DFT results

bare Pt(111) slab, one impact of a neutral 14.3 eV Xe atom, incident at 45° from the normal, on a line that passes 1.61 Å from Pt at the top and 1.20 Å from Pt at the top, slab at 0 K by r2SCAN molecular dynamics (remark: one trajectory, not a mean) -> maximum penetration depth of Xe below the topmost surface atom (negative if above it) -1.53 Å, smallest projectile–Pt internuclear distance during the collision 2.16 Å, maximum Pt recoil energy in the slab 1.86 eV